Simulation summary

Compound, Space group, Case, Theory, Result
Co2PdSn4, "R-3m, #166", +2.25% biaxial strain in the (0001) plane, r2SCAN+SOC, density of states N(E) averaged over approximately E_F ± 0.2 eV 0.642 states/eV per atom; strain energy 10.76 meV/atom; average in-plane stress (tensile positive) 3.980 GPa
Ta7Pt, "I4/mmm, #139", -, HSE, density of states N(E) averaged over approximately E_F ± 0.2 eV 0.580 states/eV per atom; Voigt–Reuss–Hill shear modulus 84.96 GPa; E_Hill 226.1 GPa; C11 328.1 GPa; C12 164.3 GPa; C13 178.5 GPa
MgV3N, "Pm-3m, #221", -, N12, density of states N(E) averaged over approximately E_F ± 0.2 eV 1.481 states/eV per atom; Voigt–Reuss–Hill shear modulus 39.00 GPa; E_Hill 109.5 GPa; C11 238.9 GPa; C12 164.2 GPa; C44 40.13 GPa
Zr2Nb2CoIrSi4, "C222, #21", -, HSE, density of states N(E) averaged over approximately E_F ± 0.2 eV 0.403 states/eV per atom; spin polarization near the Fermi level 2.72 %; maximum spin magnetic moment on a single atom 1.854 μB
ScO2 (scandium dioxide), "P-1, #2", +1% uniaxial strain along [001], r²SCAN, density of states N(E) averaged over approximately E_F ± 0.2 eV 0.314 states/eV per atom; strain energy 0.468 meV/atom; σ_uniaxial (tensile > 0) 1.385 GPa
Hf2MoCu, "P4/mmm, #123", on the lattice of Hf2MoPt, HSE, density of states N(E) averaged over approximately E_F ± 0.2 eV 0.710 states/eV per atom; Fermi velocity averaged over the Fermi surface 4.762 10⁵ m/s
K2ScRuO6, Fm-3m, on the lattice of K2LaRuO6, SG4, density of states N(E) averaged over approximately E_F ± 0.2 eV 0.489 states/eV per atom
CuAu2In, P4/mmm, -, r²SCAN, "density of states N(E) averaged over approximately E_F ± 0.2 eV 0.271 states/eV per atom; Fermi velocity averaged over the Fermi surface 12.49 10⁵ m/s; unscreened plasma energy averaged over polarisation directions 8.504 eV; bare in-plane plasma frequency ω_p,ab 8.389 eV; c-axis Drude plasma frequency 8.729 eV; direction-averaged ρλ 9.036 10⁻¹⁶ Ω m²"